{"compound": "CsBeAsO4", "space_group": "Pna21", "system": "(100) surface, ending in half a plane of Cs2O2 over BeAs, 2 O, O, O, 2 O, BeAs and Cs2O2", "method": "r2SCAN", "filled surface states above valence top [eV]": 0.13, "tensile surface stress averaged over directions [N/m]": 0.4}
{"compound": "M-type YTaO4", "system": "O vacancy, site 8f at 0.24 0.47 0.21", "method": "r2SCAN with HSE06 band edges", "transition level above valence band (+2/+1) [eV]": 3.44, "transition level below conduction band (+2/+1) [eV]": 2.27, "transition level above valence band (+1/0) [eV]": 3.85, "transition level below conduction band (+1/0) [eV]": 1.87, "transition level above valence band (0/-1) [eV]": 5.12, "transition level below conduction band (0/-1) [eV]": 0.59}
{"compound": "trigonal lithium protactinium bromide Li2PaBr6", "space_group": "P-31m", "method": "r2SCAN+rVV10", "site moments (Pa) [μB]": 0.97}
{"compound": "zincblende BAs", "system": "migration of the Sn interstitial, q = +2", "method": "RPA+ on HSE06's orbitals", "remark": "r2SCAN's barrier changed by +1.13 eV from the smaller supercell to the larger, so it may not be converged in the cell's size; In r2SCAN the search met a form with two or more host atoms on other elements' sites, 2.9 eV under the path's top; this method missed its lab check", "migration barrier (in all three dimensions) [eV]": 3.07}
{"compound": "monoclinic HfO2", "system": "complex of O-site S and a N interstitial defect", "method": "PBE0", "remark": "S_O–N_i(+6) may not be converged; S_O–N_i(+5) can rearrange into a lower defect; S_O–N_i(+5) may not be converged; S_O–N_i can rearrange into a lower defect; a level of S_O–N_i may be missing", "transition level above valence band (+6/+5) [eV]": 1.18}
{"compound": "rhombohedral calcium tungsten oxide Ca3WO6", "space_group": "R-3", "system": "O-site C, site 18f at 0.03 0.19 0.4", "method": "r2SCAN with HSE06 band edges", "remark": "further charges may be stable", "emission width at 300 K (hole capture at charge +1) [eV]": 0.75}
{"compound": "monoclinic zirconium telluride ZrTe3 (101) surface", "space_group": "P21/m", "system": "Te termination above Zr, Te, Te and Te", "method": "r2SCAN+rVV10", "work function [eV]": 4.6}
{"compound": "cubic ordered Ga0.25Al0.75Sb", "space_group": "P-43m", "system": "Sb-on-Ga antisite defect, in the growth that favours it most", "method": "r2SCAN+rVV10 with HSE06 band edges", "remark": "further charges may be stable", "formation energy with Fermi level in mid gap [eV]": 1.37}
{"compound": "orthorhombic Ca4MgSi2N6", "space_group": "Fddd", "system": "Mg-site vanadium", "method": "r2SCAN with HSE06 band edges", "unpaired electrons (charge +2)": 1, "unpaired electrons (charge +1)": 2, "unpaired electrons (charge 0)": 3, "unpaired electrons (charge -1)": 4}
{"compound": "alpha-quartz SiO2", "space_group": "P3221", "system": "Hf on Si's site next to a vacancy of O", "method": "r2SCAN", "remark": "Hf_Si–v_O(+2) may not be converged", "transition level above valence band (+2/0) [eV]": 2.40}
{"compound": "monoclinic lanthanum yttrium bromide LaYBr6", "space_group": "C2/m", "method": "r2SCAN+rVV10", "layer thickness between outermost nuclei [Å]": 3.88, "layer spacing in the crystal [Å]": 5.84, "shortest contact between layers [Å]": 3.91}
{"compound": "tetragonal VO(PO4)", "space_group": "P4/n", "system": "vanadium vacancy, in the growth that favours it most", "method": "r2SCAN+rVV10 with HSE06 band edges", "remark": "further charges may be stable", "formation energy with Fermi level at valence band top (charge +1) [eV]": 6.27, "formation energy with Fermi level at valence band top (charge 0) [eV]": 7.14, "formation energy with Fermi level at valence band top (charge -1) [eV]": 8.61, "formation energy with Fermi level at valence band top (charge -2) [eV]": 11.41, "formation energy with Fermi level at valence band top (charge -3) [eV]": 14.46, "formation energy with Fermi level at valence band top (charge -4) [eV]": 16.69}
{"compound": "Fe5SiB2", "space_group": "I4/mcm", "system": "(110) surface, ending in half a plane of B over 2 Fe and, on the other side, ending in half a plane of B over Fe4B2", "method": "r2SCAN", "mean surface energy [J/m²]": 2.54, "mean tensile surface stress averaged over directions [N/m]": 3.2}
{"compound": "ordered zincblende Si0.5Ge0.5", "system": "migration of the B interstitial, q = +1", "method": "r2SCAN", "migration barrier (in all three dimensions) [eV]": 0.67}
{"compound": "orthorhombic potassium sodium iron oxide K2NaFeO3 (101) surface", "space_group": "Cmme", "system": "KFe termination above 2 O", "method": "r2SCAN+U", "surface energy [J/m²]": 0.7}
{"compound": "CoCl2·H2O", "space_group": "Pna21", "system": "(010) surface, ending in H over O, from the bulk band edges", "method": "r2SCAN+U+rVV10", "ionization potential [eV]": 6.8}
{"compound": "rhombohedral BiSb3Te6", "space_group": "R3m", "method": "r2SCAN+rVV10", "energy above hull [meV/atom]": 0.0, "cohesive energy [eV/atom]": 2.76, "density [g/cm³]": 6.66, "formation energy with spin-orbit coupling [eV/atom]": -0.140}
{"compound": "monoclinic iron ruthenium oxide FeRuO4", "space_group": "P21/c", "method": "r2SCAN", "nearest neighbours (Ru–O) [Å]": 1.93, "nearest neighbours (Fe–O) [Å]": 1.95}
{"compound": "spinel Dy2CdS4 (110) surface", "system": "a half-occupied layer of Dy termination above S", "method": "r2SCAN+rVV10", "surface energy [J/m²]": 1.1}
{"compound": "hexagonal zirconium sulfide ZrS2", "space_group": "P63mc", "system": "Li interstitial defect", "method": "r2SCAN+rVV10 with HSE06 band edges", "transition level above valence band (+1/0) [eV]": 1.76, "transition level below conduction band (+1/0) [eV]": 0.02}
{"compound": "Na2MgSi5O12 pyroxene", "system": "O-site F, site 4g at 0.19 0.49 0.9", "method": "HSE06", "transition level above valence band (+1/-1) [eV]": 5.74, "transition level below conduction band (+1/-1) [eV]": 1.26}
{"compound": "tetragonal ordered SrSe0.5S0.5 (100) surface", "space_group": "P4/mmm", "system": "a half-occupied layer of SrS termination above SrSe, from the bulk band edges", "method": "HSE06", "electron affinity [eV]": 1.7}
{"compound": "BN", "space_group": "F-43m", "system": "Si on B's site next to interstitial H", "method": "HSE06", "binding energy (positive if they attract) (Si_B(+1) + H_i(+1) → Si_B–H_i(+2)) [eV]": -0.68, "binding energy (positive if they attract) (Si_B(+1) + H_i(-1) → Si_B–H_i(0)) [eV]": 2.26}
{"compound": "NiGa5", "space_group": "I4/mcm", "system": "(001) surface, ending in Ga over 2 Ga", "method": "r2SCAN", "work function [eV]": 4.9}
{"compound": "tetragonal scandium titanium rhodium boride Sc2TiRh5B2 (100) surface", "space_group": "P4/mbm", "system": "Sc termination above Rh", "method": "r2SCAN", "work function [eV]": 4.2}
{"compound": "palmierite-type Ba3V2O8", "system": "Ba-site La, site 6c at 0 0 0.21", "method": "r2SCAN with HSE06 band edges", "remark": "further charges may be stable", "emission width at 300 K (hole capture at charge 0) [eV]": 0.74}
{"compound": "La3CuGeS7", "space_group": "P63", "system": "Ge on La's site", "method": "r2SCAN with HSE06 band edges", "emission width at 300 K (electron capture at charge 0) [eV]": 0.33}
{"compound": "Cd8Te7Se", "space_group": "F-43m", "system": "(210) surface, ending in half a plane of Te over Cd, from the bulk band edges", "method": "r2SCAN+rVV10", "electron affinity [eV]": 5.0}
{"compound": "orthorhombic Bi2GeO5", "space_group": "Cmc21", "system": "neutral O vacancy, site 8b at 0.1 0.17 0.41, O-rich", "method": "r2SCAN", "formation energy [eV]": 3.1}
{"compound": "tetragonal ordered MgSn0.5Si0.5As2", "space_group": "I-4", "system": "Mg-on-Sn antisite defect, in the growth that favours it most", "method": "r2SCAN+rVV10 with HSE06 band edges", "remark": "further charges may be stable", "formation energy with Fermi level in mid gap [eV]": 1.20}
{"compound": "monoclinic NaH2PO2", "space_group": "C2/m", "method": "r2SCAN+rVV10", "exfoliation energy [meV/Å²]": 8.3, "exfoliation energy [meV/atom]": 25, "layer ionisation energy [eV]": 6.63, "layer electron affinity [eV]": 0.76, "layer thickness between outermost nuclei [Å]": 5.20}
{"compound": "AgCuHgSiSe4", "space_group": "I-4", "system": "Mg on Cu's site", "method": "r2SCAN with HSE06 band edges", "remark": "further charges may be stable", "transition level above valence band (+1/0) [eV]": 0.84, "transition level below conduction band (+1/0) [eV]": 0.01}